Computed values

Mg3NiO4 (R-3m, no. 166), start: HSE06 / spin-polarised G0W0 from HSE06 (with r²SCAN+U's spin-orbit coupling added) / QP band gap Eg (G0W0/HSE06, with SOC): 6.59 eV / energy separation between spin-up and spin-down conduction band minima from one-shot GW on HSE06 with spin-orbit interaction: 0.17 eV / HSE06+G0W0+SOC energy of the lowest empty d level relative to the conduction band minimum: 0.29 eV
TiV2O4 (Cmmm, no. 65), start: HSE06 / spin-polarised G0W0 from HSE06 (with PBEsol+U's spin-orbit coupling added) / QP band gap Eg (G0W0/HSE06, with SOC): 1.31 eV / energy separation between spin-up and spin-down conduction band minima from one-shot GW on HSE06 with spin-orbit interaction: 0.00 eV / HSE06+G0W0+SOC energy of the lowest empty d level relative to the conduction band minimum: 0.00 eV